DFT results

[r²SCAN] ordered Hf0.75Zr0.25S2 (P-3m1), neutral H interstitial defect, 36-atom cell (remark: doubtful): net spin moment of the cell = 0.434 μB, largest spin moment on one atom = 0.043 μB